Calculated properties

Crystal & Space group & System & Method & Remark & Mean electron mass [m_e] \\
\hline
Ge$_{2}$N$_{4}$Sn & #11 & - & r²SCAN & - & 0.20 \\
Cs2TeSe2 & Cmc21 & - & PW91 & - & 0.54 \\
Hf$_{2}$S$_{5}$SeZr & #8 & - & GGA-PBE & doubtful & 0.54 \\
Cu2WS2Se2 & Cmm2 & sheet, 2 layers & optB88-vdW & - & 1.33 \\
α-germanium monosulfide & - & - & r²SCAN+rVV10 & - & 0.26 \\
arsenic trisulfide & #2 & two-dimensional structure, 1L & PBE+D3(BJ) & - & 1.50 \\
CsI$_{6}$PtRb & #216 & - & PBE+SOC & doubtful: the gap is so narrow that the bands may be inverted & 0.37 \\
Ge$_{5}$N$_{8}$Si & #82 & - & GGA-PBE & - & 0.24 \\
Y4TaSbNb2O16 & C2 & - & GGA-PBEsol & - & 2.79 \\
monoclinic Cd₆SeSTe₄ & Cm, no. 8 & - & LAK & - & 0.11 \\
InGaSe2 & P63mc & - & optB86b-vdW & - & 0.07 \\
hexagonal CdH$_{2}$O$_{2}$ & - & two-dimensional structure, 3 layers thick & optB88-vdW & - & 0.30 \\
TiSiO4 & Pmc21 & - & GGA-PBEsol & doubtful & 2.20 \\
AlGa$_{2}$In$_{3}$P$_{6}$ & #6 & - & optB88-vdW & - & 0.09 \\
ScGaAl2O6 & R3 & - & LDA & - & 0.49 \\
AgP$_{2}$S$_{6}$Sc & #163 & - & rev-vdW-DF2 & - & 2.63 \\
InSbSeTe$_{2}$ & #160 & two-dimensional structure, 3 layers thick & PBE+D3(BJ) & doubtful: the gap is so narrow that the bands may be inverted & 0.28 \\
BiSb$_{3}$Se$_{3}$Te$_{3}$ & #8 & - & r²SCAN & doubtful: the gap is so narrow that the bands may be inverted & 0.28 \\
rock-salt SrSe & Fm-3m & - & r²SCAN+D3(BJ) & - & 0.39 \\
Pb$_{7}$S$_{6}$Se & #12 & - & GGA-PBE & doubtful & 0.15 \\
AlInN$_{6}$Sc$_{2}$Y$_{2}$ & #8 & - & vdW-DF-C09 & - & 0.36 \\
BiFeTa & #216 & - & rSCAN & - & 0.38 \\
AlInO$_{18}$P$_{6}$ & #1 & - & GGA-PBE & - & 0.73 \\
CdS$_{5}$Zn$_{4}$ & #119 & - & LDA & - & 0.15 \\
CsF$_{2}$K & #123 & - & rSCAN & - & 0.49 \\
Cl$_{2}$CsO$_{6}$Rb & #160 & - & PBE+D3 & doubtful: it relaxed to a cell whose proportions differ from the given one's by over 8% & 1.41 \\
Li$_{4}$N$_{4}$PbSr$_{3}$ & #121 & - & vdW-DF-C09 & - & 1.06 \\
B$_{2}$K$_{3}$Nb$_{2}$O$_{12}$Ta & #38 & - & GGA-PBE & - & 0.58 \\
Cd$_{2}$PS$_{6}$Sb & #8 & two-dimensional structure, 1L & PBE+D3 & - & 0.22 \\
Sn3SiO8 & C2 & - & GGA-PBEsol & - & 0.51 \\
Hf$_{3}$S$_{5}$Se & #146 & two-dimensional structure, 2 layers thick & PBE+D3(BJ) & - & 0.41 \\
BaGaLiP$_{2}$ & #119 & - & r²SCAN & - & 0.32 \\